DFT results

mBJ gives Ag2HgGeS2Te2 in C2 (remark: doubtful) a mh* (harmonic average over directions) of 0.407 mₑ.
LDA predicts that orthorhombic P2S3 in Pnma has a me* of 0.36 mₑ.
PBEsol gives rhombohedral strontium telluride (Sr4Te3) in R-3m (at 1 GPa) a softest optical mode frequency at q = 0 (negative if unstable) of 40.64 cm^-1.
HISS gives triclinic magnesium beryllium copper fluoride (MgBeCu2F8) in P-1 a mh* (harmonic average over directions) of 3.929 mₑ, a polycrystalline shear modulus in the Voigt-Reuss-Hill approximation of 44.07 GPa, a Hill Young's modulus EH of 111.9 GPa, a frequency of the highest optical mode at Γ in the computed cell of 735.3 cm^-1, a maximum site-projected spin moment of 0.871 μB and a Poisson's ratio (Voigt–Reuss–Hill average) of 0.270.
PBEsol predicts that LaSc2O4I in P4/mmm has a me* of 0.74 mₑ.
PBEsol+D3(BJ) predicts that orthorhombic InBP2 in Pmc21 has a calculated Eg of 0.00 eV.
r2SCAN gives K2AgTlI4 in P2/m an average of the 6 shortest interatomic distances from the Ag site of 3.218 Å.
r2SCAN+rVV10+SOC predicts that trigonal K2Ta2SeS3 in P3m1 has an average volume per atom of 20.3 A^3/atom.
MN15 predicts that trigonal InGaBP3 in P3m1 (+0.5% biaxial strain in the (0001) plane) has a calculated Eg of 2.49 eV.
r2SCAN gives monoclinic Ga2AlSbAs2 in Cm an E_f of -0.40 eV atom⁻¹.
r2SCAN predicts that tetragonal potassium sodium magnesium arsenide (KNaMg2As2) in P4mm has a cell parameter a of 4.477 Å, a c-axis lattice parameter of 7.474 Å, a mass per unit volume of 2.888 g/cc and a mean nearest-neighbour distance of 2.893 Å.
PBEsol predicts that orthorhombic Mg-Ti-Au compound MgTiAu4 in Cmmm has a near-Fermi-level density of states (DOS, window half-width ≈ 0.2 eV) of 0.378 states/eV per atom, a polycrystalline shear modulus in the Voigt-Reuss-Hill approximation of 46.00 GPa, a Hill Young's modulus EH of 125.1 GPa, a Poisson's ratio (Voigt–Reuss–Hill average) of 0.359, an aggregate compressional wave velocity VP of 3.832 km/s and a polycrystalline transverse sound velocity of 1.795 km/s.